Simulation summary

RuCo2Ni (space group Cm), +1.5% biaxial strain in the (010) plane / PET-OMat-S (machine-learned potential) / energy relative to the unstrained cell 5.542 meV/atom / mean in-plane stress, positive in tension 5.054 GPa
V6NiPd (space group Pm-3) / SCAN / density of states within about 0.2 eV of the Fermi level 1.395 states/eV per atom
monoclinic C6H4BrNO (space group P21, no. 4) / r2SCAN+D3(BJ) (remark: without LO-TO splitting) / highest zone-center phonon 3225 cm-1
CoGaGe (space group P4/nmm) / MACE-MPA-0 (machine-learned potential) / elastic constant C44 55.93 GPa / Poisson's ratio (Hill average) 0.286 / longitudinal speed of sound in a polycrystal 5.053 km/s / transverse speed of sound in a polycrystal 2.767 km/s / elastic Debye temperature 378.3 K
rhombohedral ZnPbTe2 (space group R3m, no. 160), -2% biaxial strain in the (0001) plane / rVV10 / lowest optical phonon at the zone centre (negative if imaginary) 20.90 cm⁻¹
hexagonal CoVSi (space group P-62m, no. 189) / GGA-PBEsol / magnetic moment 0.0 μB/atom
cubic Ta7Ge (space group Pm-3, no. 200), on the lattice of V7Ge / r2SCAN meta-GGA / density of states within about 0.2 eV of the Fermi level 0.730 states/eV per atom / shear modulus (Hill average) 174.3 GPa / Young's modulus (Hill average) 470.9 GPa / elastic constant C11 811.0 GPa / elastic constant C12 384.7 GPa / elastic constant C44 152.2 GPa
orthorhombic In4Rh6TiHf (space group Amm2, no. 38), -1% biaxial strain in the (001) plane / GGA-PBEsol / volume 16 Å³/atom
tetragonal RhZrAs (space group P4/nmm, no. 129) / HSE06 hybrid DFT / volume 20 Å³/atom
Gd2Pt5Si2 (space group P4/mmm) / optB86b-vdW+U / volume 17 Å³/atom
orthorhombic CSe2 (space group Cmce, no. 64) / DD-r2SCANH / calculated smallest direct gap 3.590 eV
orthorhombic SnAlAgSc (space group Pmmm, no. 47) / HSE12s / transverse speed of sound in a polycrystal 2.670 km/s / elastic Debye temperature 327.8 K